First-principles data

At the hybrid DFT (HSE06) level, monoclinic Cu<sub>2</sub>SnS<sub>3</sub> (under an applied pressure of 6 GPa) shows a calculated smallest direct gap of 0.921 eV. At the DFT (r2SCAN) level, PtFe2Ni in R-3m shows a formation energy of -0.05 eV/atom. According to hybrid DFT (HSE06), V4GaGe in P4/mmm (+2% biaxial strain in the (001) plane, other dimensions held) (remark: without LO-TO splitting) has a highest zone-center phonon of 345 cm-1. At the DFT-PBEsol level, ScPtGa in P6<sub>3</sub>/mmc (with the lattice vectors of TiPtGa) (remark: without LO-TO splitting) shows a highest zone-center phonon of 311 cm-1. According to SOGGA, Ir<sub>7</sub>Zn in Fm-3m (remark: doubtful) has a density of states within about 0.2 eV of the Fermi level of 0.750 states/eV per atom. According to DFT (LDA), Bi<sub>2</sub>O<sub>2</sub>Se in I4/mmm has a calculated band gap of 0.39 eV. According to DFT (r2SCAN), RbTaSe<sub>2</sub> in P-6m2 has a volume of 23.8 Å³/atom. At the rSCAN level, BeCu2SnTe4 in I-4 (remark: doubtful: the gap is so narrow that the bands may be inverted) shows a hole mass (harmonic mean over directions) of 0.162 m_e. At the MACE-MPA-0 (machine-learned potential) level, Na<sub>2</sub>Li<sub>2</sub>SnO<sub>4</sub> in C2/m shows a volume of 12.5 Å³/atom. According to MACE-MPA-0 (machine-learned potential), Ba<sub>2</sub>YZrO<sub>6</sub> in C2/m (biaxially strained by +2.4% in the (001) plane) has a lowest optical phonon at the zone centre (negative if imaginary) of 23.97 cm⁻¹. According to MS-PBEl, BaAg<sub>2</sub>S<sub>2</sub> in I4<sub>1</sub>/amd has a calculated band gap of 2.45 eV. At the MACE-MPA-0 (machine-learned potential) level, Al3Cu2 in I4/mmm (at 4 GPa) shows a volume of 13.8 Å³/atom. According to MACE-MPA-0 (machine-learned potential), Mg<sub>3</sub>Cd<sub>3</sub>S<sub>4</sub>Te<sub>2</sub> in P3m1 (remark: without LO-TO splitting) has a highest zone-center phonon of 341 cm-1. According to DFT (r2SCAN), TiCr2 in Fd-3m (+1.12% shear strain between [001] and [110]) has a mean distance to the nearest neighbour of 2.542 Å, a shortest distance from Cr to its first shell of neighbours of 2.403 Å and a longest distance from Cr to its first shell of neighbours of 2.422 Å. According to DFT-PBEsol, LiHfIrSi in F-43m has a hole mass (harmonic mean over directions) of 0.676 m_e, a shear modulus (Hill average) of 83.81 GPa, a Young's modulus (Hill average) of 217.3 GPa, an elastic constant C11 of 249.6 GPa and an elastic constant C12 of 142.0 GPa. At the DFT-PBEsol level, CsRb<sub>2</sub>ScP<sub>2</sub>O<sub>8</sub> in P-3m1 shows a formation energy of -2.62 eV/atom. According to vdW-DF3-opt2, AuPd in Pmmn has a volume of 16.2 Å³/atom. According to DFT (LDA), KScIn<sub>2</sub>I<sub>5</sub>Cl in P1 has a volume of 37.5 Å³/atom. At the PET-OMat-S (machine-learned potential) level, PtPd5 in P-6m2 shows a formation energy of 0.02 eV/atom. At the DFT-PBEsol level, BiSb<sub>3</sub>O<sub>2</sub>Se<sub>4</sub> in Cm shows a formation energy of -0.55 eV/atom. According to DFT-PBEsol, Mg<sub>2</sub>CuInS<sub>4</sub> in I-42m has a shear modulus (Hill average) of 21.25 GPa, a Young's modulus (Hill average) of 57.55 GPa, an elastic constant C11 of 81.54 GPa, an elastic constant C12 of 59.28 GPa and an elastic constant C13 of 57.03 GPa. According to DFT (r2SCAN), SrInN in P4/nmm has a volume of 20.8 Å³/atom. According to r2SCAN+D3(BJ), LaCl<sub>2</sub>I in R-3m has a density of 4.519 g/cm³, a mean distance to the nearest neighbour of 3.037 Å, a lattice constant a of 4.953 Å, a lattice constant c of 34.95 Å and a mean distance from the Cl site to its first shell of neighbours of 3.100 Å. At the DFT-PBEsol level, Sc<sub>2</sub>HfN<sub>3</sub> in Immm shows a formation energy of -2.10 eV/atom.